First-principles data

crystal	symmetry	method	elastic constant C33 [GPa]	elastic constant C44 [GPa]	Poisson's ratio (Hill average)	longitudinal speed of sound in a polycrystal [km/s]	transverse speed of sound in a polycrystal [km/s]	elastic Debye temperature [K]
CsTlZn<sub>2</sub>P<sub>2</sub>	P-3m1	DFT (PBEsol)	58.64	18.89	0.248	3.677	2.128	240.7
CaGeSeO<sub>6</sub>	P312	DFT (r2SCAN)	157.1	53.45	0.274	6.981	3.895	569.2